Calculated properties

## SnB2TiS6 (space group R-3), +0.5% equibiaxial strain in (0001)
LDA results
energy relative to the unstrained structure: 0.282 meV atom⁻¹
mean in-plane stress σ∥ (positive = tensile): 0.582 GPa